Calculated properties

Compound, Functional, Remark, Vibrational contribution to the thermal conductivity at room temperature [W m⁻¹ K⁻¹]
Fe0.59Co0.18Nb0.16P0.07 metallic glass, r2SCAN, a learned potential made the glass; this method failed its lab check, 0.85
amorphous Fe51Co36Nb13, r2SCAN, a learned potential made the glass; some cells are partly ordered; this method failed its lab check, 0.88
Co0.47Fe0.13Hf0.13B0.27 metallic glass, r2SCAN, a learned potential made the glass; this method failed its lab check, 0.61
amorphous Fe55B32W13, r2SCAN, a learned potential made the glass; this method failed its lab check, 0.63
Co0.79Si0.05B0.16 metallic glass, r2SCAN, a learned potential made the glass; this method failed its lab check, 0.92
Co0.49Fe0.33Nb0.18 metallic glass, r2SCAN, a learned potential made the glass; this method failed its lab check, 0.84
Co0.82Fe0.05B0.13 metallic glass, r2SCAN, a learned potential made the glass; this method failed its lab check, 0.99
Fe0.56Ti0.2B0.24 metallic glass, r2SCAN, a learned potential made the glass; this method failed its lab check, 0.86
Co0.31Ni0.26Fe0.23B0.2 metallic glass, r2SCAN, a learned potential made the glass; this method failed its lab check, 0.87
Ni0.77Y0.23 metallic glass, r2SCAN, a learned potential made the glass; this method failed its lab check, 0.66
W0.58Co0.05B0.37 metallic glass, r2SCAN, a learned potential made the glass; this method failed its lab check, 0.52
Fe0.66Hf0.16B0.18 metallic glass, r2SCAN, a learned potential made the glass; this method failed its lab check, 0.56
Co0.74Nb0.08P0.18 metallic glass, r2SCAN, a learned potential made the glass; this method failed its lab check, 0.84
Co0.77Fe0.11B0.12 metallic glass, r2SCAN, a learned potential made the glass; this method failed its lab check, 0.97
a-Mo0.44Co0.1W0.06B0.4, r2SCAN, a learned potential made the glass; this method failed its lab check, 0.63
Co0.68Nb0.18Hf0.14 metallic glass, r2SCAN, a learned potential made the glass; some cells are partly ordered; this method failed its lab check, 0.63
Ni0.76Cu0.11Si0.13 metallic glass, r2SCAN, a learned potential made the glass; some cells are partly ordered; this method failed its lab check, 0.96
Fe0.39Co0.31Si0.1B0.2 metallic glass, r2SCAN, a learned potential made the glass; this method failed its lab check, 0.89
Fe0.62Cr0.2B0.18 metallic glass, r2SCAN, a learned potential made the glass; this method failed its lab check, 0.93
Co0.71Ta0.2Zr0.09 metallic glass, r2SCAN, a learned potential made the glass; this method failed its lab check, 0.63
"Fe-B-Co metallic glass (20 at.% B and 10 at.% Co, balance Fe)", r2SCAN, a learned potential made the glass; this method failed its lab check, 0.97
Co0.48Fe0.3Nb0.11P0.11 metallic glass, r2SCAN, a learned potential made the glass; this method failed its lab check, 0.85
Fe0.78Hf0.08B0.14 metallic glass, r2SCAN, a learned potential made the glass; this method failed its lab check, 0.76
Fe0.71Co0.18Nb0.11 metallic glass, r2SCAN, a learned potential made the glass; some cells are partly ordered; this method failed its lab check, 0.93